Simulation summary

crystal; symmetry; case; theory; result; measured
MoSi2-type AlAu2; I4/mmm; -3% uniaxial strain along [001]; PBEsol; minimum optical phonon frequency ω_min at the Γ point (imaginary modes negative) 99.81 cm⁻¹; -
hexagonal MoS2Se2W; P-6m2; -; r2SCAN+D3(BJ)-ATM; minimum optical phonon frequency ω_min at the Γ point (imaginary modes negative) 23.46 cm⁻¹; -
monoclinic Cd3HgS3Se; Pm; -; PBEsol; minimum optical phonon frequency ω_min at the Γ point (imaginary modes negative) 23.49 cm⁻¹; -
orthorhombic Pt2Si3Zr; Pmc21; -; PET-OMat-S (machine-learned potential); minimum optical phonon frequency ω_min at the Γ point (imaginary modes negative) 18.90 cm⁻¹; -
tetragonal GeMo2Si7Ta2; P4mm; -; PET-MAD-S 1.6 (machine-learned potential); minimum optical phonon frequency ω_min at the Γ point (imaginary modes negative) 86.07 cm⁻¹; -
CoNi3CuAl5; P4mm; -; SevenNet-0 (machine-learned potential); minimum optical phonon frequency ω_min at the Γ point (imaginary modes negative) 59.18 cm⁻¹; -
orthorhombic ReW; Cmmm; -1% biaxial strain in the (100) plane; EAM (force field); minimum optical phonon frequency ω_min at the Γ point (imaginary modes negative) 123.4 cm⁻¹; -
tetragonal Ba2HfO6Zr; P4/mmm; at 4.5 GPa; PBEsol; "minimum optical phonon frequency ω_min at the Γ point (imaginary modes negative) 87.20 cm⁻¹; mean electronic dielectric constant ε∞ 4.835; long-wavelength refractive index n∞ averaged over polarisation directions 2.199; birefringence Δn (ne − no) -0.001"; -
hexagonal ReSSe; P-6m2; -; PBE+D3(BJ); minimum optical phonon frequency ω_min at the Γ point (imaginary modes negative) 28.73 cm⁻¹; -
CsCl-type AlPd; -; -1.6% uniaxial strain along [110]; PBE; minimum optical phonon frequency ω_min at the Γ point (imaginary modes negative) 217.6 cm⁻¹; -
cubic O3PbSi; Pm-3m; -; PBE; "minimum optical phonon frequency ω_min at the Γ point (imaginary modes negative) 114.0 cm⁻¹; mean electronic dielectric constant ε∞ 5.944; long-wavelength refractive index n∞ averaged over polarisation directions 2.438; birefringence Δn (ne − no) 0.000"; "O3PbSi (alamosite, P2/c): size of the birefringence = 0.021 (single crystal, at 589 nm); O3PbSi (monoclinic): refractive index = 1.961 (at 589 nm, single value)"
cubic AsO3Pb; Fm-3m; at 4 GPa; MACE-MPA-0 (machine-learned potential); minimum optical phonon frequency ω_min at the Γ point (imaginary modes negative) -142.2 cm⁻¹; -